adsorbate-free α-Al2O3(0001), reaction Al(HCOO)2* + HCOOH(g) → Al(HCOO)3* + H* (on O) at a top Al atom (originally bonded to 3 O), 1.37 nm² cell by rev-vdW-DF2//r2SCAN+rVV10 (remark: not checked against measurements) => reaction energy ΔE for taking up the ligand -2.04 eV
5-coordinate surface site on α-AlF3(01-12), reaction Al* + THF(g) → Al(THF)* at a top Al atom (originally bonded to 5 F), 1.92 nm² cell by HSE06-D3(BJ)//r2SCAN+rVV10 (remark: not checked against measurements) => reaction energy ΔE for taking up the ligand -1.89 eV
β-ZrF4(-111) slab, reaction Zr(hfac)2* + F* + Hhfac(g) → Zr(hfac)3* + HF(g) at a top Zr atom (originally bonded to 6 F), 1.80 nm² cell by RPBE//r2SCAN+rVV10 (remark: not checked against measurements; a state may be metastable) => reaction energy ΔE for taking up the ligand 1.00 eV
adsorbate-free amorphous HfO2, reaction Hf(hfac)2* + Hhfac(g) → Hf(hfac)3* + H* (on O) at a top Hf atom (originally bonded to 5 O), 1.19 nm² cell by RPBE//r2SCAN+rVV10 (remark: not checked against measurements; a state may be metastable; crowded by its periodic images; one patch of a glass that a learned potential made) => reaction energy ΔE for taking up the ligand -0.23 eV
HfF4 (100) surface, reaction Hf(OCH3)* + F* + CH3OH(g) → Hf(OCH3)2* + HF(g) at a top Hf atom (originally bonded to 6 F), 1.52 nm² cell by ωB97M-V//r2SCAN+rVV10 (remark: not checked against measurements; a state may be metastable) => reaction energy ΔE for taking up the ligand 0.21 eV